Simulation summary

At the r²SCAN+D4 level, NaCdAsO4 in No. 82 (in the unit cell of NaZnAsO4) shows a frequency of the lowest Γ-point optical mode (negative values denote imaginary frequencies) of 115.3 1/cm, a ⟨ε_∞⟩ of 3.034, a n_avg (long-wavelength limit, mean over directions) of 1.742 and a Δn (n_e − n_o) of 0.012.

According to HSE06, CoPt2Sn in No. 123 (in the unit cell of RhPt2Sn) (remark: doubtful: the run may have ended in a false, metastable or unconverged electronic or spin state) has a frequency of the lowest Γ-point optical mode (negative values denote imaginary frequencies) of 49.09 1/cm.

According to SevenNet-l3i5+D3(BJ) (machine-learned potential), CaPtAs2O8 in C2/m has a frequency of the lowest Γ-point optical mode (negative values denote imaginary frequencies) of 37.21 1/cm.

At the BEEF-vdW level, HfZrCo2As2 in No. 115 shows a frequency of the lowest Γ-point optical mode (negative values denote imaginary frequencies) of 120.1 1/cm.

According to HISS+SOC, L12 TaAl3 has a frequency of the lowest Γ-point optical mode (negative values denote imaginary frequencies) of 205.6 1/cm.

According to PBEsol, scheelite-type ZrSiO4 has a frequency of the lowest Γ-point optical mode (negative values denote imaginary frequencies) of 196.8 1/cm.

At the PBEsol level, ZrSi3CGe3 in No. 160 shows a frequency of the lowest Γ-point optical mode (negative values denote imaginary frequencies) of 50.18 1/cm.

According to PET-MAD-S 1.6 (machine-learned potential), TaWGeSi3 in P4mm (+0.8% biaxial strain in the (100) plane) has a frequency of the lowest Γ-point optical mode (negative values denote imaginary frequencies) of 128.7 1/cm.

At the HSE06 level, BaCaZn2Ga2 in No. 164 shows a frequency of the lowest Γ-point optical mode (negative values denote imaginary frequencies) of 59.00 1/cm.

According to MACE-MPA-0 (machine-learned potential), Ti3InN in Pm-3m (+4.5% uniaxial strain along [001], other dimensions held) has a frequency of the lowest Γ-point optical mode (negative values denote imaginary frequencies) of 119.8 1/cm.

At the PBEsol level, Ga6AsSb5 in No. 25 shows a frequency of the lowest Γ-point optical mode (negative values denote imaginary frequencies) of 42.76 1/cm, an orientation-averaged phonon thermal conductivity at 300 K of 17.99 W m-1 K-1 and an average κ_L at 300 K (isotopically pure) of 18.26 W m-1 K-1.

According to PBEsol, Hf2TaIrO8 in No. 35 has a frequency of the lowest Γ-point optical mode (negative values denote imaginary frequencies) of 57.73 1/cm.

According to SevenNet-l3i5 (machine-learned potential), Ta5V in No. 65 has a frequency of the lowest Γ-point optical mode (negative values denote imaginary frequencies) of 67.89 1/cm.

According to r²SCAN, Li2SnGeSe3S in Cm (-0.8% biaxial strain in the (100) plane) has a frequency of the lowest Γ-point optical mode (negative values denote imaginary frequencies) of 54.56 1/cm, a ⟨ε_∞⟩ of 7.323 and a n_avg (long-wavelength limit, mean over directions) of 2.706.

At the AM05 level, Ta2Pd in No. 139 shows a frequency of the lowest Γ-point optical mode (negative values denote imaginary frequencies) of 97.34 1/cm.

According to PET-OMAD-S (machine-learned potential), Ca3Si5 in P-62m has a frequency of the lowest Γ-point optical mode (negative values denote imaginary frequencies) of 127.2 1/cm.